DFT results

crystal & symmetry & system & method & remark & result \\
\hline
hexagonal Ti$_3$Ir$_2$Ga$_3$ & No. 189 & at the lattice parameters of Ti$_3$Co$_2$Ga$_3$ & PBEsol & - & DOS near E$_F$ (about ±0.2 eV) 0.398 states/eV per atom \\
tetragonal BaSrGa$_2$Si$_2$ & No. 99 & - & r2SCAN+SOC & - & DOS near E$_F$ (about ±0.2 eV) 0.344 states/eV per atom \\
tetragonal Ca$_2$AgAl$_7$ & No. 99 & - & r2SCAN+SOC & - & DOS near E$_F$ (about ±0.2 eV) 0.213 states/eV per atom \\
tetragonal SrRuGa$_3$ & No. 107 & - & OFR2 & - & DOS near E$_F$ (about ±0.2 eV) 0.542 states/eV per atom \\
tetragonal CaZrCo$_2$ & No. 123 & at the lattice parameters of CaZrIr$_2$ & HLE17 & - & DOS near E$_F$ (about ±0.2 eV) 0.569 states/eV per atom; DOS spin polarization near E$_F$ -2.23 %; largest atomic spin magnetic moment 1.342 Bohr magnetons \\
tetragonal NiPtCu$_8$ & No. 83 & biaxial ε$_∥$ = +0.8%, (001) plane & HSE06 & doubtful & DOS near E$_F$ (about ±0.2 eV) 0.293 states/eV per atom \\
hexagonal TiGaB & No. 187 & biaxial ε$_∥$ = +0.5%, (0001) plane & r2SCAN & - & DOS near E$_F$ (about ±0.2 eV) 0.150 states/eV per atom; average v$_F$ 3.170 10⁵ m/s; total energy per atom referenced to zero strain 0.873 meV atom⁻¹; avg. in-plane stress (+ = tension) 2.209 GPa \\
trigonal TiPtTe$_4$ & No. 164 & - & HSE06 & - & DOS near E$_F$ (about ±0.2 eV) 0.286 states/eV per atom \\
Ba2CoAl & R3m & on the lattice of Ba2CoGa & PBEsol & - & DOS near E$_F$ (about ±0.2 eV) 1.083 states/eV per atom; average v$_F$ 2.182 10⁵ m/s \\
Z-phase TaCrN & P4/nmm & - & SCAN & - & DOS near E$_F$ (about ±0.2 eV) 0.340 states/eV per atom \\
rhombohedral In$_5$N$_2$PAs$_2$ & No. 160 & biaxial ε$_∥$ = +0.8%, (0001) plane & HSE06 & - & DOS near E$_F$ (about ±0.2 eV) 0.064 states/eV per atom; total energy per atom referenced to zero strain 1.176 meV atom⁻¹; avg. in-plane stress (+ = tension) 1.071 GPa \\
tetragonal NbSn$_2$ & No. 139 & - & PBEsol & - & DOS near E$_F$ (about ±0.2 eV) 0.383 states/eV per atom; average v$_F$ 5.880 10⁵ m/s; directionally averaged bare plasma frequency 4.364 eV; ω$_p$ (basal plane) 4.716 eV; unscreened plasma frequency along c 3.557 eV; direction-averaged ρλ 17.11 10⁻¹⁶ Ω m² \\